Simulation summary

N dangling bond (backed by two Si and one Ga) near the interface of Si₃N₄ on the polar faces of Al₀.₂₅Ga₀.₇₅N, 1.4 Å into the amorphous Si3N4 from interface 1, the metal face, (0001), of Al0.25Ga0.75N against Si3N4, total charge 0, reaction: N-H + H′2 → N-H′ + HH′
functional: RPBE
remark: one path at one site in one model; not checked against measurements
energy of the initial state relative to the neutral passivated site alone and H2 in the gas: 0.84 eV
energy of the final state relative to the neutral passivated site alone and H2 in the gas: 0.84 eV